Simulation summary

| Formula | Symmetry | Functional | Remark | ΔH_mix relative to La₂Rh₂Au (Cmmm) and La₂Ir₂Au (Cmmm) [meV atom⁻¹] |
|---|---|---|---|---|
| intermetallic La₂IrRhAu | Pm | rVV10 | doubtful: it includes the strain energy of another functional's geometry | -2.360 |